First-principles data

At the HSE06 level, SrZnBiF (space group P4/nmm) (ε_biax = +0.5% in the (001) plane) shows a theoretical energy gap of 0.44 eV.
At the TPSS level, WCl₆ (space group P-31m) shows a theoretical energy gap of 1.61 eV.
At the revTPSS level, NbWCo4 (space group F-43m) shows a theoretical energy gap of 0.00 eV.
According to LDA, HfNbAg (space group I4mm) (cell parameters taken from HfZrAg) has a theoretical energy gap of 0.00 eV.
According to OFR2, Ga₄TeS₃ (space group Pm) (sheared by +1.12% between the [100] and [010] axes) has a theoretical energy gap of 1.26 eV.
At the HSE06 level, Gd₃TiO (space group P-4m2) (cell parameters taken from Gd₃ZrO) (remark: doubtful) shows a theoretical energy gap of 0.00 eV.
According to HSE06+D3(BJ), GeBiSe (space group C2/m) has a theoretical energy gap of 0.24 eV.
According to r²SCAN, PdIr₆Sn₄ (space group P3m1) (cell parameters taken from PdNi₆Sn₄) has a theoretical energy gap of 0.00 eV.